Relaxed structures from a DFT study of Mg on Si's site at the C core of the basal 90° Shockley partial in SiC (P63mc)

They can include metastable forms and reference structures, such as a clean host or a free molecule. Learned potentials proposed many of the starting structures, and made any amorphous part.

The defect in the dipole's cell (C448MgSi447, charge -2), relaxed in r2SCAN:
896
Lattice="19.5304 -20.1947 -1.4829 17.7455 20.1947 1.5496 0 0 12.3107" pbc="T T T"
C 7.005 -2.984 -0.082
Si 5.33 -2.252 -0.102
C 19.093 -17.971 -0.038
Si 20.894 -17.348 -0.04
C 20.979 -15.452 -0.014
C 15.687 -15.425 -0.016
Si 17.462 -14.802 -0.011
Si 22.778 -14.831 -0.007
C 17.498 -12.908 0.012
C 22.813 -12.921 0.02
Si 15.736 -12.276 0.014
Si 21.044 -12.289 0.019
Si 26.39 -12.309 0.04
C 10.428 -10.417 0.025
C 15.735 -10.397 0.033
C 21.05 -10.391 0.039
Si 13.962 -9.777 0.034
Si 19.273 -9.761 0.041
Si 24.619 -9.746 0.049
C 8.647 -7.954 0.007
Si 10.419 -7.354 0.04
C 31.811 -5.314 0.026
Si 6.933 -4.851 -0.031
Si 28.178 -4.575 0.036
C 33.732 -2.811 -0.01
C 28.168 -2.599 0.001
Si 31.965 -2.15 -0.025
C 26.394 -10.385 0.05
C 13.94 -7.901 0.053
C 19.249 -7.864 0.061
C 24.613 -7.826 0.065
C 29.972 -7.819 0.051
Si 15.695 -7.257 0.062
Si 21.022 -7.231 0.067
Si 26.398 -7.177 0.066
C 10.41 -5.51 0.065
C 15.644 -5.376 0.087
C 20.968 -5.339 0.089
C 26.382 -5.253 0.081
Si 12.135 -4.814 0.088
Si 17.39 -4.726 0.093
Si 22.737 -4.693 0.096
C 12.08 -2.936 0.137
C 17.279 -2.836 0.117
C 22.621 -2.799 0.127
Si 15.48 -2.215 0.128
Si 20.793 -2.187 0.121
Si 26.225 -2.075 0.133
C 20.581 -0.304 0.141
Si 18.772 0.323 0.132
Si 10.311 -2.406 0.163
C 15.264 -0.335 0.154
Si 13.43 0.289 0.204
Si 24.048 0.369 0.198
C 25.842 -0.219 0.302
C 9.886 -0.592 0.457
C 8.295 -0.567 1.107
C 29.619 -0.194 1.302
C 4.426 -2.886 1.444
Si 7.885 -2.385 1.447
Si 2.707 -2.215 1.448
C 2.913 -0.323 1.407
Si 4.744 0.293 1.366
Si 31.409 0.386 1.423
C 4.886 2.182 1.405
Si 6.743 2.749 1.443
Si 18.241 -17.334 1.504
C 23.652 -15.472 1.527
C 18.325 -15.442 1.525
Si 14.832 -14.776 1.526
Si 20.111 -14.814 1.529
C 14.856 -12.894 1.549
Si 7.765 -7.348 1.539
C 7.777 -5.497 1.523
C 30.996 -2.757 1.528
Si 34.666 -2.185 1.523
Si 29.207 -2.05 1.499
C 34.873 -0.292 1.486
Si 36.678 0.332 1.497
C 10.621 2.024 1.502
C 31.583 2.275 1.497
Si 33.358 2.882 1.509
Si 28.166 3.021 1.525
C 6.815 4.677 1.489
C 28.179 4.869 1.541
Si 29.948 5.451 1.538
C 8.624 7.252 1.536
C 12.209 9.789 1.547
Si 10.428 10.439 1.544
C 15.798 12.31 1.529
C 21.098 12.281 1.534
Si 17.582 12.931 1.527
Si 22.87 12.887 1.535
Si 12.24 12.975 1.527
C 17.641 14.823 1.504
C 22.906 14.759 1.511
Si 14.097 15.485 1.502
Si 19.432 15.451 1.5
C 19.547 17.346 1.467
Si 17.806 17.995 1.467
C 20.149 -12.913 1.553
C 25.488 -12.94 1.575
Si 13.091 -12.271 1.551
Si 18.384 -12.284 1.555
Si 23.717 -12.298 1.565
C 13.087 -10.406 1.568
C 18.387 -10.394 1.575
C 23.723 -10.387 1.583
Si 11.312 -9.805 1.567
Si 16.613 -9.764 1.576
Si 21.943 -9.756 1.583
Si 27.292 -9.747 1.593
C 11.301 -7.946 1.579
C 16.587 -7.876 1.597
C 21.926 -7.85 1.602
C 27.295 -7.813 1.601
Si 13.052 -7.295 1.594
Si 18.351 -7.242 1.604
Si 23.705 -7.209 1.607
Si 29.079 -7.17 1.589
C 13.018 -5.425 1.622
C 18.295 -5.356 1.627
C 23.664 -5.308 1.628
C 29.091 -5.232 1.576
Si 9.539 -4.913 1.607
Si 14.75 -4.75 1.632
Si 20.053 -4.714 1.633
Si 30.922 -4.659 1.562
Si 25.444 -4.645 1.631
C 21.254 2.229 1.648
C 26.431 2.39 1.639
Si 12.295 2.753 1.635
Si 17.704 2.836 1.643
Si 22.989 2.877 1.647
C 12.243 4.676 1.604
C 17.62 4.727 1.613
C 22.924 4.76 1.612
Si 8.639 5.302 1.578
Si 14.013 5.326 1.604
Si 19.38 5.364 1.609
Si 24.664 5.431 1.597
C 13.997 7.242 1.577
C 19.342 7.258 1.584
C 24.644 7.3 1.578
C 29.954 7.32 1.559
Si 12.206 7.87 1.572
Si 17.558 7.878 1.579
Si 22.869 7.894 1.58
Si 28.18 7.922 1.563
C 17.551 9.771 1.557
C 22.856 9.765 1.563
Si 15.774 10.406 1.551
Si 21.088 10.396 1.557
Si 26.396 10.381 1.567
C 9.552 -3.089 1.676
C 14.654 -2.863 1.664
C 19.936 -2.821 1.657
C 25.351 -2.744 1.669
Si 12.867 -2.254 1.686
Si 18.125 -2.2 1.658
Si 23.487 -2.157 1.67
C 17.927 -0.317 1.672
C 23.221 -0.279 1.723
Si 16.109 0.31 1.685
Si 21.42 0.338 1.684
C 15.951 2.202 1.652
C 12.592 -0.388 1.764
Si 10.716 0.223 1.868
Si 26.623 0.544 1.884
Si 7.447 0.221 2.757
Si 28.831 0.549 2.806
C 5.581 -0.391 2.877
C 7.475 2.041 2.943
C 19.093 -17.971 3.041
Si 20.895 -17.348 3.041
Si 6.932 -4.849 3.047
C 7.001 -2.982 2.996
Si 5.318 -2.26 2.974
C 32.233 -0.262 2.976
Si 2.065 0.319 2.957
Si 34.032 0.349 3.02
C 2.223 2.21 2.979
C 34.199 2.239 3.046
C 29.007 2.395 3.042
Si 4.045 2.82 2.972
Si 30.766 2.944 3.043
Si 5.939 5.326 3.029
C 14.973 14.842 3.044
C 20.284 14.803 3.044
Si 22.066 15.42 3.04
Si 16.776 15.465 3.039
C 16.89 17.362 3.012
C 20.979 -15.452 3.065
C 15.687 -15.424 3.061
Si 17.462 -14.802 3.067
Si 22.779 -14.831 3.07
C 17.498 -12.908 3.089
C 22.813 -12.921 3.098
Si 15.736 -12.276 3.091
Si 21.044 -12.289 3.097
Si 26.39 -12.309 3.125
C 10.428 -10.417 3.102
C 15.735 -10.397 3.111
C 21.05 -10.391 3.117
C 26.394 -10.385 3.129
Si 13.962 -9.777 3.112
Si 19.273 -9.761 3.118
Si 24.619 -9.746 3.126
C 8.647 -7.954 3.084
C 13.94 -7.901 3.131
C 19.249 -7.864 3.139
C 24.613 -7.826 3.143
C 29.972 -7.819 3.129
Si 10.419 -7.354 3.117
Si 15.695 -7.258 3.14
Si 21.022 -7.231 3.145
Si 26.398 -7.177 3.144
C 10.411 -5.51 3.143
C 31.811 -5.314 3.104
Si 28.178 -4.575 3.114
C 33.732 -2.811 3.068
C 28.168 -2.599 3.079
Si 31.965 -2.149 3.053
C 14.941 4.71 3.149
C 9.53 4.814 3.107
C 25.547 4.832 3.137
C 30.811 4.817 3.071
Si 11.298 5.307 3.129
Si 16.707 5.35 3.146
Si 22.031 5.381 3.146
Si 27.301 5.467 3.091
C 11.332 7.25 3.11
C 16.675 7.252 3.121
C 21.998 7.267 3.123
C 27.295 7.326 3.1
Si 9.53 7.852 3.093
Si 14.883 7.869 3.115
Si 20.22 7.883 3.119
Si 25.52 7.913 3.113
C 9.537 9.795 3.082
C 14.882 9.774 3.093
C 20.207 9.766 3.099
C 25.511 9.772 3.107
Si 13.103 10.418 3.087
Si 18.436 10.402 3.092
Si 23.737 10.386 3.099
C 13.126 12.333 3.069
C 18.456 12.298 3.07
C 23.738 12.257 3.08
Si 14.918 12.944 3.065
Si 20.232 12.917 3.068
C 15.645 -5.378 3.165
C 20.968 -5.339 3.167
C 26.382 -5.253 3.159
Si 12.135 -4.812 3.165
Si 17.391 -4.727 3.17
Si 22.737 -4.693 3.174
C 12.083 -2.935 3.214
C 17.28 -2.837 3.195
C 22.621 -2.799 3.205
Si 10.318 -2.384 3.24
Si 15.481 -2.217 3.205
Si 20.793 -2.187 3.199
Si 26.225 -2.075 3.211
C 15.266 -0.336 3.232
C 20.581 -0.304 3.219
Si 18.772 0.323 3.209
C 13.26 2.165 3.203
C 18.614 2.215 3.185
C 23.869 2.26 3.192
Mg 9.525 2.654 3.186
Si 15.017 2.813 3.186
Si 20.36 2.851 3.182
Si 25.57 2.97 3.176
C 20.28 4.737 3.152
Si 13.428 0.279 3.278
Si 24.048 0.369 3.275
C 25.842 -0.219 3.38
C 9.9 -0.559 3.545
C 8.305 -0.554 4.176
C 29.619 -0.194 4.38
Si 4.748 0.292 4.441
C 4.427 -2.884 4.529
Si 7.888 -2.38 4.518
Si 2.708 -2.215 4.528
C 2.915 -0.323 4.49
Si 31.409 0.386 4.501
C 4.896 2.182 4.519
Si 6.76 2.746 4.483
C 19.547 17.346 4.546
Si 17.807 17.995 4.546
C 17.996 19.89 4.519
Si 18.24 -17.333 4.582
C 23.652 -15.472 4.607
C 18.324 -15.441 4.603
Si 14.832 -14.776 4.604
Si 20.11 -14.814 4.607
C 14.856 -12.894 4.626
C 20.149 -12.913 4.631
Si 13.091 -12.271 4.628
Si 18.384 -12.283 4.632
Si 23.714 -12.299 4.643
C 13.087 -10.406 4.646
Si 11.312 -9.805 4.644
Si 7.766 -7.348 4.617
C 7.777 -5.497 4.6
Si 30.922 -4.659 4.64
C 30.996 -2.757 4.606
Si 34.666 -2.185 4.601
Si 29.207 -2.05 4.577
C 34.873 -0.292 4.564
Si 36.678 0.332 4.576
C 31.583 2.275 4.574
Si 33.357 2.882 4.587
Si 28.166 3.021 4.602
C 6.818 4.674 4.564
C 28.179 4.869 4.618
Si 8.64 5.301 4.613
Si 29.948 5.451 4.616
C 8.624 7.251 4.649
C 29.954 7.32 4.636
Si 12.206 7.869 4.644
Si 28.18 7.922 4.64
C 12.209 9.789 4.631
C 17.551 9.771 4.635
C 22.856 9.765 4.641
Si 10.429 10.439 4.62
Si 15.774 10.406 4.629
Si 21.088 10.396 4.634
Si 26.397 10.381 4.644
C 15.798 12.31 4.608
C 21.098 12.281 4.612
Si 17.582 12.93 4.605
Si 22.87 12.888 4.613
Si 12.241 12.975 4.606
C 17.641 14.823 4.582
C 22.904 14.76 4.589
Si 14.097 15.485 4.579
Si 19.432 15.451 4.578
C 25.484 -12.945 4.653
C 18.387 -10.394 4.653
C 23.723 -10.388 4.66
Si 16.613 -9.764 4.654
Si 21.943 -9.756 4.661
Si 27.292 -9.747 4.67
C 11.301 -7.947 4.656
C 16.587 -7.876 4.676
C 21.927 -7.85 4.68
C 27.295 -7.814 4.679
Si 13.052 -7.295 4.672
Si 18.351 -7.243 4.682
Si 23.706 -7.21 4.685
Si 29.079 -7.17 4.667
C 13.018 -5.425 4.7
C 18.295 -5.356 4.705
C 23.664 -5.309 4.706
C 29.091 -5.232 4.654
Si 9.54 -4.91 4.681
Si 14.752 -4.752 4.709
Si 20.053 -4.714 4.711
Si 25.444 -4.645 4.709
C 9.555 -3.086 4.747
C 14.657 -2.866 4.742
C 19.936 -2.822 4.735
C 25.351 -2.745 4.747
Si 18.126 -2.201 4.736
Si 23.487 -2.157 4.748
C 15.952 2.202 4.731
C 21.254 2.229 4.726
C 26.431 2.39 4.716
Si 17.704 2.836 4.72
Si 22.989 2.877 4.724
C 12.242 4.67 4.68
C 17.62 4.726 4.69
C 22.924 4.76 4.689
Si 14.013 5.324 4.68
Si 19.38 5.364 4.686
Si 24.664 5.431 4.674
C 13.997 7.241 4.658
C 19.342 7.258 4.662
C 24.644 7.3 4.656
Si 17.558 7.878 4.656
Si 22.869 7.894 4.658
Si 12.872 -2.26 4.763
C 12.603 -0.398 4.846
C 17.928 -0.317 4.75
C 23.221 -0.279 4.8
Si 16.109 0.31 4.763
Si 21.42 0.338 4.762
Si 12.314 2.747 4.752
C 10.65 2.015 4.902
Si 10.734 0.194 4.995
Si 26.623 0.544 4.961
Si 7.503 0.213 5.818
Si 28.831 0.549 5.883
Si 5.332 -2.251 6.05
C 5.614 -0.362 5.95
Si 2.066 0.321 6.036
C 7.689 2.104 6.032
C 19.092 -17.97 6.12
Si 20.893 -17.346 6.119
C 20.979 -15.451 6.143
C 15.686 -15.424 6.139
Si 17.461 -14.801 6.144
Si 22.778 -14.829 6.148
Si 6.933 -4.85 6.123
C 7.007 -2.982 6.072
C 33.732 -2.81 6.146
Si 31.965 -2.149 6.131
C 32.233 -0.262 6.053
Si 34.032 0.349 6.098
C 2.222 2.212 6.063
C 34.199 2.239 6.124
C 29.007 2.395 6.119
Si 4.042 2.822 6.053
Si 30.765 2.944 6.121
C 30.811 4.817 6.149
Si 5.937 5.324 6.1
C 13.126 12.333 6.148
C 18.456 12.298 6.148
Si 14.918 12.944 6.143
Si 20.232 12.917 6.146
C 14.973 14.842 6.122
C 20.285 14.804 6.122
Si 22.067 15.421 6.12
Si 16.776 15.465 6.117
C 16.89 17.362 6.091
C 17.497 -12.908 6.167
C 22.811 -12.921 6.176
Si 15.736 -12.275 6.169
Si 21.042 -12.288 6.175
Si 26.391 -12.32 6.198
C 10.428 -10.417 6.18
C 15.735 -10.397 6.189
C 21.05 -10.391 6.195
C 26.399 -10.395 6.206
Si 13.962 -9.777 6.189
Si 19.272 -9.76 6.196
Si 24.621 -9.75 6.203
C 8.647 -7.954 6.162
C 13.94 -7.901 6.209
C 19.249 -7.864 6.217
C 24.615 -7.829 6.22
C 29.973 -7.819 6.208
Si 10.418 -7.354 6.194
Si 15.695 -7.257 6.218
Si 21.022 -7.231 6.222
Si 26.399 -7.178 6.221
C 10.41 -5.51 6.219
C 15.645 -5.377 6.244
C 20.968 -5.339 6.245
C 26.382 -5.254 6.237
C 31.811 -5.314 6.182
Si 12.136 -4.815 6.243
Si 17.391 -4.727 6.249
Si 28.178 -4.575 6.191
C 28.168 -2.599 6.156
Si 9.587 2.672 6.216
C 9.533 4.625 6.189
C 14.945 4.712 6.228
C 20.28 4.737 6.23
C 25.547 4.832 6.214
Si 11.32 5.288 6.2
Si 16.71 5.353 6.224
Si 22.032 5.381 6.224
Si 27.301 5.467 6.168
C 11.311 7.225 6.185
C 16.676 7.253 6.199
C 21.998 7.267 6.2
C 27.295 7.326 6.178
Si 9.527 7.87 6.172
Si 14.883 7.869 6.192
Si 20.22 7.883 6.197
Si 25.52 7.913 6.191
C 9.539 9.8 6.163
C 14.883 9.774 6.172
C 20.208 9.766 6.177
C 25.511 9.772 6.184
Si 13.104 10.418 6.165
Si 18.436 10.402 6.17
Si 23.737 10.386 6.177
C 23.738 12.257 6.158
Si 22.737 -4.693 6.252
C 12.082 -2.937 6.292
C 17.281 -2.837 6.274
C 22.622 -2.799 6.282
Si 10.315 -2.405 6.32
Si 15.482 -2.217 6.283
Si 20.793 -2.187 6.277
Si 26.225 -2.075 6.288
C 15.268 -0.337 6.313
C 20.581 -0.304 6.297
Si 18.772 0.323 6.287
C 13.297 2.172 6.299
C 18.614 2.215 6.264
C 23.87 2.26 6.269
Si 15.039 2.817 6.274
Si 20.36 2.851 6.259
Si 25.571 2.971 6.253
Si 13.437 0.283 6.356
Si 24.048 0.369 6.353
C 25.842 -0.219 6.457
C 9.894 -0.589 6.626
C 8.304 -0.564 7.26
C 29.618 -0.193 7.457
Si 4.761 0.294 7.516
C 4.433 -2.877 7.603
Si 7.886 -2.39 7.599
Si 2.711 -2.213 7.604
C 2.925 -0.319 7.565
C 34.873 -0.291 7.642
Si 31.408 0.386 7.578
C 4.932 2.183 7.581
Si 6.788 2.763 7.579
C 6.821 4.676 7.644
C 19.547 17.347 7.625
Si 17.807 17.995 7.624
C 17.997 19.89 7.598
Si 18.237 -17.333 7.659
C 23.655 -15.471 7.683
C 18.323 -15.441 7.68
Si 14.832 -14.776 7.682
Si 20.109 -14.812 7.684
C 14.856 -12.894 7.704
C 20.148 -12.912 7.708
C 25.487 -12.945 7.73
Si 13.091 -12.271 7.706
Si 18.383 -12.283 7.71
Si 23.714 -12.298 7.72
C 13.087 -10.406 7.724
C 18.387 -10.394 7.731
C 23.724 -10.389 7.738
Si 11.312 -9.805 7.722
Si 16.613 -9.764 7.732
Si 21.943 -9.756 7.738
Si 27.292 -9.749 7.749
C 11.301 -7.947 7.734
Si 7.765 -7.35 7.694
Si 13.052 -7.295 7.75
Si 29.079 -7.17 7.744
C 7.776 -5.498 7.678
C 29.09 -5.232 7.732
Si 30.922 -4.659 7.718
C 30.996 -2.757 7.683
Si 34.666 -2.185 7.679
Si 29.207 -2.05 7.655
Si 36.678 0.333 7.654
C 31.582 2.275 7.652
Si 33.356 2.882 7.664
Si 28.166 3.021 7.68
C 28.179 4.869 7.696
Si 8.635 5.279 7.706
Si 29.948 5.451 7.693
C 8.636 7.221 7.71
C 13.993 7.239 7.734
C 19.343 7.258 7.74
C 24.644 7.3 7.733
C 29.954 7.32 7.714
Si 12.201 7.86 7.722
Si 17.558 7.878 7.735
Si 22.869 7.894 7.735
Si 28.18 7.922 7.718
C 12.207 9.781 7.706
C 17.551 9.771 7.713
C 22.856 9.765 7.718
Si 10.43 10.44 7.699
Si 15.775 10.406 7.706
Si 21.088 10.397 7.712
Si 26.396 10.381 7.722
C 15.799 12.31 7.685
C 21.098 12.282 7.689
Si 17.583 12.931 7.682
Si 22.87 12.887 7.691
Si 12.241 12.976 7.684
C 17.641 14.823 7.66
C 22.906 14.76 7.667
Si 14.097 15.485 7.657
Si 19.432 15.452 7.656
C 16.587 -7.876 7.753
C 21.927 -7.851 7.758
C 27.295 -7.816 7.756
Si 18.351 -7.242 7.759
Si 23.707 -7.211 7.763
C 13.018 -5.425 7.778
C 18.295 -5.356 7.783
C 23.665 -5.31 7.784
Si 9.539 -4.918 7.761
Si 14.749 -4.749 7.787
Si 20.053 -4.714 7.788
Si 25.445 -4.645 7.787
C 9.552 -3.095 7.829
C 14.651 -2.86 7.82
C 19.936 -2.822 7.813
C 25.351 -2.745 7.824
Si 12.863 -2.254 7.84
Si 18.126 -2.201 7.814
Si 23.487 -2.157 7.826
C 17.928 -0.317 7.829
Si 16.112 0.31 7.842
Si 21.421 0.338 7.839
C 10.511 2.086 7.838
C 15.961 2.202 7.816
C 21.256 2.229 7.803
C 26.431 2.39 7.794
Si 12.309 2.761 7.804
Si 17.711 2.837 7.801
Si 22.99 2.877 7.802
C 12.241 4.67 7.759
C 17.622 4.727 7.768
C 22.925 4.761 7.767
Si 14.019 5.326 7.758
Si 19.381 5.365 7.764
Si 24.665 5.431 7.752
C 12.582 -0.377 7.922
C 23.222 -0.279 7.878
Si 26.623 0.545 8.039
Si 10.699 0.191 8.055
Si 7.496 0.209 8.903
C 5.614 -0.361 9.03
Si 28.831 0.549 8.961
Si 5.331 -2.251 9.13
C 32.232 -0.262 9.131
Si 2.071 0.321 9.111
C 7.681 2.105 9.12
C 2.232 2.213 9.133
Si 4.057 2.824 9.127
C 19.091 -17.97 9.192
Si 20.891 -17.346 9.191
C 20.978 -15.45 9.218
C 15.686 -15.424 9.217
Si 17.461 -14.802 9.222
Si 22.777 -14.829 9.225
C 17.497 -12.908 9.245
Si 15.736 -12.276 9.247
C 8.647 -7.954 9.24
Si 6.933 -4.851 9.202
C 7.006 -2.983 9.152
C 33.731 -2.811 9.224
C 28.168 -2.599 9.234
Si 31.965 -2.149 9.209
Si 34.031 0.349 9.175
C 34.197 2.24 9.201
C 29.007 2.395 9.197
Si 30.765 2.944 9.199
C 30.811 4.817 9.227
Si 5.936 5.326 9.186
Si 27.301 5.467 9.246
Si 9.529 7.86 9.249
C 9.538 9.792 9.237
C 14.883 9.773 9.248
Si 13.103 10.415 9.242
Si 18.437 10.403 9.248
C 13.126 12.331 9.225
C 18.457 12.299 9.225
C 23.738 12.256 9.235
Si 14.918 12.944 9.22
Si 20.233 12.918 9.224
C 14.973 14.842 9.2
C 20.287 14.806 9.2
Si 22.069 15.424 9.196
Si 16.776 15.465 9.195
C 16.89 17.363 9.169
C 22.811 -12.92 9.252
Si 21.042 -12.288 9.252
Si 26.39 -12.319 9.277
C 10.428 -10.417 9.258
C 15.735 -10.397 9.266
C 21.05 -10.391 9.272
C 26.398 -10.394 9.284
Si 13.962 -9.777 9.267
Si 19.272 -9.76 9.274
Si 24.62 -9.75 9.282
C 13.94 -7.901 9.286
C 19.249 -7.864 9.295
C 24.615 -7.829 9.298
C 29.973 -7.819 9.283
Si 10.419 -7.356 9.273
Si 15.694 -7.257 9.295
Si 21.022 -7.231 9.3
Si 26.399 -7.178 9.299
C 10.411 -5.512 9.298
C 15.643 -5.375 9.321
C 20.968 -5.339 9.322
C 26.382 -5.254 9.314
C 31.811 -5.314 9.259
Si 12.136 -4.814 9.321
Si 17.39 -4.726 9.326
Si 22.737 -4.693 9.329
Si 28.178 -4.575 9.269
C 18.621 2.215 9.342
C 23.87 2.26 9.347
Si 9.55 2.691 9.305
Si 15.025 2.815 9.343
Si 20.364 2.851 9.337
Si 25.571 2.971 9.331
C 9.527 4.629 9.273
C 14.941 4.71 9.305
C 20.282 4.738 9.308
C 25.547 4.832 9.292
Si 11.321 5.289 9.288
Si 16.71 5.351 9.301
Si 22.033 5.382 9.302
C 11.312 7.221 9.265
C 16.674 7.252 9.276
C 21.998 7.267 9.278
C 27.295 7.326 9.255
Si 14.882 7.869 9.27
Si 20.22 7.883 9.275
Si 25.52 7.913 9.268
C 20.208 9.767 9.254
C 25.511 9.772 9.262
Si 23.737 10.386 9.255
C 12.081 -2.934 9.37
C 17.278 -2.835 9.351
C 22.622 -2.799 9.36
Si 10.315 -2.404 9.395
Si 15.478 -2.215 9.361
Si 20.794 -2.187 9.355
Si 26.225 -2.075 9.366
C 15.26 -0.334 9.389
C 20.582 -0.304 9.374
Si 13.424 0.282 9.437
Si 18.775 0.323 9.365
Si 24.048 0.37 9.43
C 13.256 2.171 9.36
C 25.843 -0.219 9.535
C 9.896 -0.577 9.695
C 8.304 -0.561 10.337
C 29.618 -0.194 10.535
C 2.923 -0.319 10.642
Si 4.758 0.294 10.598
Si 18.24 -17.334 10.736
C 4.432 -2.878 10.68
Si 7.888 -2.389 10.679
Si 2.711 -2.213 10.682
Si 29.207 -2.05 10.732
C 34.873 -0.291 10.718
Si 36.678 0.333 10.729
Si 31.408 0.386 10.656
C 4.929 2.183 10.658
C 31.582 2.275 10.73
Si 6.783 2.763 10.676
Si 33.356 2.882 10.742
C 6.819 4.676 10.725
C 17.642 14.824 10.738
C 22.906 14.761 10.745
Si 14.097 15.485 10.735
Si 19.433 15.452 10.733
C 19.549 17.348 10.701
Si 17.808 17.996 10.701
C 18 19.891 10.674
C 23.65 -15.47 10.758
C 18.324 -15.441 10.757
Si 14.832 -14.776 10.76
Si 20.11 -14.814 10.762
C 14.856 -12.894 10.782
C 20.149 -12.913 10.786
C 25.483 -12.943 10.806
Si 13.091 -12.271 10.784
Si 18.384 -12.283 10.788
Si 23.714 -12.298 10.798
C 13.087 -10.406 10.802
C 18.387 -10.394 10.808
C 23.723 -10.387 10.816
Si 11.312 -9.805 10.8
Si 16.613 -9.764 10.809
Si 21.943 -9.756 10.816
Si 27.292 -9.746 10.827
C 11.301 -7.947 10.812
C 16.587 -7.876 10.831
C 21.927 -7.85 10.835
C 27.295 -7.813 10.834
Si 7.765 -7.35 10.772
Si 13.052 -7.295 10.827
Si 18.351 -7.242 10.837
Si 23.706 -7.21 10.84
Si 29.079 -7.17 10.822
C 7.777 -5.499 10.756
C 29.091 -5.232 10.809
Si 9.539 -4.917 10.837
Si 30.922 -4.659 10.795
C 30.996 -2.757 10.761
Si 34.666 -2.185 10.756
Si 28.166 3.021 10.758
C 12.24 4.673 10.839
C 17.622 4.727 10.845
C 22.925 4.761 10.845
C 28.179 4.869 10.774
Si 8.634 5.28 10.802
Si 14.019 5.327 10.839
Si 19.381 5.365 10.841
Si 24.665 5.431 10.83
Si 29.948 5.451 10.771
C 8.636 7.223 10.785
C 13.993 7.24 10.812
C 19.343 7.258 10.817
C 24.644 7.3 10.811
C 29.954 7.32 10.792
Si 12.201 7.861 10.805
Si 17.558 7.878 10.812
Si 22.869 7.894 10.813
Si 28.18 7.922 10.796
C 12.207 9.782 10.782
C 17.551 9.771 10.79
C 22.856 9.765 10.796
Si 10.43 10.44 10.775
Si 15.775 10.406 10.784
Si 21.088 10.397 10.79
Si 26.396 10.381 10.8
C 15.799 12.31 10.762
C 21.098 12.282 10.767
Si 17.583 12.931 10.76
Si 22.87 12.888 10.769
Si 12.241 12.976 10.76
C 13.017 -5.425 10.855
C 18.295 -5.356 10.86
C 23.664 -5.309 10.861
Si 14.749 -4.748 10.865
Si 20.053 -4.714 10.866
Si 25.445 -4.645 10.864
C 9.553 -3.094 10.903
C 14.65 -2.859 10.898
C 19.936 -2.821 10.89
C 25.351 -2.744 10.902
Si 12.861 -2.252 10.921
Si 18.125 -2.2 10.891
Si 23.487 -2.157 10.903
C 17.928 -0.317 10.905
Si 16.11 0.311 10.918
Si 21.421 0.338 10.917
C 10.503 2.092 10.868
C 15.959 2.203 10.881
C 21.256 2.229 10.882
C 26.431 2.39 10.872
Si 12.305 2.764 10.888
Si 17.71 2.837 10.873
Si 22.99 2.877 10.88
C 12.578 -0.374 11.003
C 23.222 -0.279 10.956
Si 10.692 0.198 11.141
Si 26.623 0.545 11.117
Si 7.493 0.213 11.991
Si 28.831 0.549 12.039
C 5.609 -0.363 12.11
C 32.233 -0.262 12.208
Si 2.064 0.321 12.188
C 7.68 2.103 12.201
C 2.217 2.212 12.204
Si 4.035 2.823 12.199
C 16.89 17.363 12.245
Si 34.032 0.349 12.253
C 34.199 2.239 12.279
C 29.007 2.395 12.275
Si 30.766 2.944 12.277
C 30.811 4.817 12.304
Si 5.935 5.326 12.27
Si 27.301 5.467 12.324
C 11.31 7.228 12.345
C 27.295 7.326 12.333
Si 9.527 7.871 12.326
Si 14.884 7.87 12.348
Si 25.52 7.913 12.346
C 9.539 9.801 12.312
C 14.883 9.774 12.325
C 20.208 9.767 12.332
C 25.511 9.771 12.34
Si 13.104 10.418 12.318
Si 18.437 10.403 12.325
Si 23.737 10.386 12.332
C 13.126 12.333 12.301
C 18.456 12.299 12.303
C 23.738 12.256 12.313
Si 14.918 12.944 12.298
Si 20.233 12.918 12.301
C 14.973 14.842 12.277
C 20.286 14.805 12.277
Si 22.069 15.423 12.274
Si 16.776 15.465 12.272
C 13.287 2.178 12.423
C 18.614 2.215 12.418
C 23.87 2.26 12.425
Si 9.578 2.677 12.4
Si 15.034 2.819 12.412
Si 20.36 2.851 12.415
Si 25.571 2.97 12.409
C 9.53 4.63 12.354
C 14.945 4.714 12.382
C 20.28 4.737 12.385
C 25.547 4.832 12.37
Si 11.318 5.292 12.375
Si 16.71 5.353 12.379
Si 22.032 5.381 12.379
C 16.676 7.254 12.353
C 21.998 7.267 12.356
Si 20.22 7.883 12.352
C 17.996 19.89 13.75
